DFT results

Compound & Symmetry & Case & Method & Remark & Result \\
\hline
TaV₃Ru₆ & No. 11 & - & r2SCAN & - & formation energy per atom -0.3 eV per atom \\
SiI₂ & No. 62 & - & DD-r²SCANH with spin-orbit coupling & - & calculated bandgap energy 2.3 eV \\
monoclinic Ag₃VO₄ & - & (11-1) slab & r2SCAN & may be polar & surface formation energy 0.5 J m-2 \\
BaAgGe & P63/mmc & - & r2SCAN & - & formation energy per atom -0.5 eV per atom \\